Simulation summary

1. LiAg2 (Fd-3m, no. 227): DFT-LDA bulk modulus 77 GPa
2. Zr3Ru3Si2Ge (P-62c, no. 190): PET-OMAD-S (machine-learned potential) bulk modulus 184 GPa
3. NiAs-type NbS (P63/mmc): PET-OMat-S (machine-learned potential) bulk modulus 172 GPa
4. TaAu (Cmme): GGA-PBEsol bulk modulus 200 GPa
5. Co4Pd3Ni3 (P3m1, no. 156): EAM (force field) bulk modulus 160 GPa
6. FePdNi (Cmcm, no. 63): PET-OMat-S (machine-learned potential) bulk modulus 65 GPa
7. spinel CdGa2O4 (Fd-3m, no. 227), at 4 gigapascals: r²SCAN bulk modulus 201 GPa
8. ScIrCoSn (F-43m, no. 216): PET-OMat-S (machine-learned potential) bulk modulus 152 GPa
9. Ti4W5 (P-3m1, no. 164): EAM (force field) bulk modulus 222 GPa
10. YRh2GaGe (P4/nmm, no. 129): r²SCAN bulk modulus 148 GPa
11. Cd4HgZnTe6 (P3m1, no. 156): Stillinger-Weber (force field) bulk modulus 45 GPa
12. MnFe8Ni3 (Pmmm, no. 47): GGA-PBEsol bulk modulus 194 GPa